DFT results

We ran transition-state theory with Eckart tunneling on ωB97M-V//ωB97X-D3(BJ) on the gas-phase ligand-exchange reaction TaH2(CH3)Cl2 + SiH4 → TaH3Cl2 + SiH3CH3 (remark: not checked against measurements) and found that its log10(k_∞/cm³ molecule⁻¹ s⁻¹) at 100 °C is -26.3, its log10(k_∞/cm³ molecule⁻¹ s⁻¹) at 200 °C is -23.7, its log10(k_∞/cm³ molecule⁻¹ s⁻¹) at 300 °C is -22.0 and its log10(k_∞/cm³ molecule⁻¹ s⁻¹) at 400 °C is -20.8.